Simulation summary

Crystal & System & Method & Remark & Result \\
\hline
stepwise complex formation reaction [Ba(H$_{2}$O)$_{9}$]²⁺ + Br⁻ ⇌ [BaBr(H$_{2}$O)$_{8}$]⁺ + H$_{2}$O in aqueous medium & - & r²SCAN-D4/SMD//B3LYP-D4 with 12 explicit outer waters & the same calculation in ωB97M-V/SMD missed its lab check; the method's mean absolute error on like measurements is 2.9 log units & log₁₀ K$_{bind}$ (25 °C) -0.8 \\
the aqueous equilibrium [Rh(NH3)4(H2O)2]³⁺ + NH3 ⇌ [Rh(NH3)5(H2O)]³⁺ + H2O & - & r²SCAN-D4/SMD//B3LYP-D4 with no outer waters & the same calculation in ωB97M-V/SMD missed its lab check; the method's mean absolute error on like measurements is 10.1 log units & log₁₀ K$_{bind}$ (25 °C) 10.5 \\
aqueous-phase conversion of [In(H$_{2}$O)$_{6}$]³⁺ to [In(C$_{5}$H$_{8}$NO$_{2}$)(H$_{2}$O)$_{4}$]²⁺ by uptake of C$_{5}$H$_{8}$NO$_{2}$⁻ and loss of 2 H$_{2}$O & ligand, in any protonation state: L-prolinate & ωB97M-V/SMD//B3LYP-D4 with 12 explicit outer waters plus a DLPNO-CCSD(T) correction found without them & the same calculation in ωB97M-V/SMD missed its lab check; the method's mean absolute error on like measurements is 2.3 log units & log₁₀ K$_{bind}$ (25 °C) 12.3 \\
C$_{2}$H$_{3}$O$_{2}$⁻ binding to [Ti(H$_{2}$O)$_{6}$]³⁺ in water (giving [Ti(C$_{2}$H$_{3}$O$_{2}$)(H$_{2}$O)$_{5}$]²⁺ + H$_{2}$O) & ligand, in any protonation state: acetate & ωB97M-V/SMD//B3LYP-D4 with 12 explicit outer waters & this method missed its lab check; the method's mean absolute error on like measurements is 2.5 log units & log₁₀ K$_{bind}$ (25 °C) 4.3; standard free energy of reaction (ΔG°_r, 25 °C) -24.7 kJ/mol \\
[Ti(H$_{2}$O)$_{6}$]³⁺(aq) + SO$_{4}$²⁻(aq) ⇌ [Ti(SO$_{4}$)(H$_{2}$O)$_{5}$]⁺(aq) + H$_{2}$O & ligand, in any protonation state: sulfate & PBE0-D3(BJ)/SMD//B3LYP-D4 with 12 explicit outer waters & the same calculation in ωB97M-V/SMD missed its lab check; the method's mean absolute error on like measurements is 3.3 log units & log₁₀ K$_{bind}$ (25 °C) 6.5 \\
[Ba(H$_{2}$O)$_{9}$]²⁺ + C$_{3}$H$_{2}$O$_{4}$²⁻ = [Ba(C$_{3}$H$_{2}$O$_{4}$)(H$_{2}$O)$_{6}$] + 3 H$_{2}$O (aqueous) & ligand, in any protonation state: malonate & r²SCAN-D4/SMD//B3LYP-D4 with 12 explicit outer waters & the same calculation in ωB97M-V/SMD missed its lab check; the method's mean absolute error on like measurements is 2.9 log units & log₁₀ K$_{bind}$ (25 °C) 1.2 \\
Ag(H$_{2}$O)$_{5}$+ + Br- = AgBr(H$_{2}$O)$_{2}$ + 3 H$_{2}$O (aqueous) & - & LC-ωPBE-D3(BJ)/SMD//B3LYP-D4 with no outer waters & the same calculation in ωB97M-V/SMD missed its lab check; the method's mean absolute error on like measurements is 10.4 log units; a structure keeps a stray imaginary mode & log₁₀ K$_{bind}$ (25 °C) 14.4 \\
complex-formation step [Mn(C$_{2}$H$_{3}$O$_{2}$)(H$_{2}$O)$_{4}$]⁺ + C$_{2}$H$_{3}$O$_{2}$⁻ → [Mn(C$_{2}$H$_{3}$O$_{2}$)$_{2}$(H$_{2}$O)$_{3}$] + H$_{2}$O in aqueous medium & ligand, in any protonation state: acetate & LC-ωPBE-D3(BJ)/SMD//B3LYP-D4 with no outer waters & the same calculation in ωB97M-V/SMD missed its lab check; the method's mean absolute error on like measurements is 10.4 log units & log₁₀ K$_{bind}$ (25 °C) 5.6 \\
[Ru(C$_{2}$H$_{3}$N$_{3}$)(H$_{2}$O)$_{5}$]^2+ + C$_{2}$H$_{3}$N$_{3}$ <=> [Ru(C$_{2}$H$_{3}$N$_{3}$)$_{2}$(H$_{2}$O)$_{4}$]^2+ + H$_{2}$O (aqueous) & ligand, in any protonation state: 1,2,4-triazole & PBE0-D3(BJ)/SMD//B3LYP-D4 with no outer waters & the same calculation in ωB97M-V/SMD missed its lab check; the method's mean absolute error on like measurements is 10.0 log units & log₁₀ K$_{bind}$ (25 °C) 7.9 \\
addition of C$_{2}$H$_{3}$N$_{3}$ to [Sn(C$_{2}$H$_{3}$N$_{3}$)(H$_{2}$O)$_{3}$]²⁺ to form [Sn(C$_{2}$H$_{3}$N$_{3}$)$_{2}$(H$_{2}$O)$_{3}$]²⁺ in aqueous solution & ligand, in any protonation state: 1,2,4-triazole & ωB97M-V/SMD//B3LYP-D4 with 12 explicit outer waters & this method missed its lab check; the method's mean absolute error on like measurements is 2.5 log units & log₁₀ K$_{bind}$ (25 °C) -1.0; standard free energy of reaction (ΔG°_r, 25 °C) 6.0 kJ/mol \\
H$_{3}$SiO$_{4}$⁻ binding to [Mn(H$_{2}$O)$_{6}$]³⁺ in water (giving [Mn(H$_{3}$SiO$_{4}$)(H$_{2}$O)$_{5}$]²⁺ + H$_{2}$O) & ligand, in any protonation state: silicate & r²SCAN-D4/SMD//B3LYP-D4 with no outer waters & the same calculation in ωB97M-V/SMD missed its lab check; the method's mean absolute error on like measurements is 10.1 log units & log₁₀ K$_{bind}$ (25 °C) 28.1 \\
aqueous-phase conversion of [Co(C$_{2}$H$_{7}$NO)(H$_{2}$O)$_{4}$]³⁺ to [Co(C$_{2}$H$_{7}$NO)$_{2}$(H$_{2}$O)$_{2}$]³⁺ by uptake of neutral C$_{2}$H$_{7}$NO and loss of 2 H$_{2}$O & ligand, in any protonation state: ethanolamine & LC-ωPBE-D3(BJ)/SMD//B3LYP-D4 with no outer waters & the same calculation in ωB97M-V/SMD missed its lab check; the method's mean absolute error on like measurements is 10.4 log units & log₁₀ K$_{bind}$ (25 °C) 17.4 \\